Computed values

At the r2SCAN meta-GGA level, Na2Sr2Ti4VSi2O16(PO4) (space group C2) shows a bulk modulus B0 of 106 GPa.
Experiment gives P2O5 (amorphous) a bulk modulus of 24.8 GPa (293 K). At the r2SCAN meta-GGA level, O-form P2O5 shows a bulk modulus B0 of 43 GPa.
According to r²SCAN+rVV10, PbPo (space group Fm-3m, no. 225) has a bulk modulus B0 of 42 GPa.
According to r2SCAN meta-GGA, ZrCoC2 (space group Amm2, no. 38) has a bulk modulus B0 of 237 GPa.
At the r²SCAN+rVV10 level, KZnPS4 (space group I-4) shows a bulk modulus B0 of 29 GPa.
According to r2SCAN meta-GGA, Th3Rh2SnSb2 (space group P3m1, no. 156) has a bulk modulus B0 of 93 GPa.
At the r2SCAN meta-GGA level, double perovskite Ba2HoSbO6 shows a bulk modulus B0 of 148 GPa.
At the r2SCAN meta-GGA level, Yb2GaSi2 (space group P4/mbm) shows a bulk modulus B0 of 70 GPa.
At the r2SCAN meta-GGA level, LuCrC2 (space group Pnma, no. 62) shows a bulk modulus B0 of 188 GPa.
At the r2SCAN meta-GGA level, PbZr(BO3)2 (space group R-3, no. 148) shows a bulk modulus B0 of 114 GPa.
At the r2SCAN meta-GGA level, T′-La2PdO4 (space group I4/mmm, no. 139) shows a bulk modulus B0 of 139 GPa.
Measurements on GaAs (F-43m) find a bulk modulus of 75.4 GPa (single crystal, 298 K, from single-crystal elastic constants). At the r2SCAN meta-GGA level, GaAs shows a bulk modulus B0 of 72 GPa.
At the r2SCAN meta-GGA level, Ta3CAs (space group Cmcm) shows a bulk modulus B0 of 226 GPa.
Experimentally, MgH2 (PbO2 type) has a bulk modulus of 44 GPa. According to r2SCAN meta-GGA, β-MgH2 (space group Pa-3, no. 205) has a bulk modulus B0 of 59 GPa.
At the DFT (PBEsol) level, YOs3B2 (space group P6/mmm) shows a bulk modulus B0 of 277 GPa.
At the r2SCAN meta-GGA level, Ti6Sn2B (space group P-62m, no. 189) shows a bulk modulus B0 of 127 GPa.
At the r²SCAN+rVV10 level, KPH2S4 (space group Fdd2, no. 43) shows a bulk modulus B0 of 14 GPa.
According to r2SCAN meta-GGA, BaZn2S3 (space group P-4m2, no. 115) has a bulk modulus B0 of 66 GPa.
According to r2SCAN meta-GGA, AlB2-type LuB2 has a bulk modulus B0 of 183 GPa.
At the r2SCAN meta-GGA level, Li2Ge2O5 (space group P4/nmm, no. 129) shows a bulk modulus B0 of 115 GPa.
At the r²SCAN+rVV10 level, InIO4 (space group Cmcm, no. 63) shows a bulk modulus B0 of 109 GPa.
At the DFT (PBEsol) level, Dy3Sc2S6 (space group C2/m, no. 12) shows a bulk modulus B0 of 85 GPa.
At the r2SCAN meta-GGA level, G-type La2Si2O7 shows a bulk modulus B0 of 88 GPa.
According to r2SCAN meta-GGA, HgTiO3 (space group R-3c, no. 167) has a bulk modulus B0 of 205 GPa.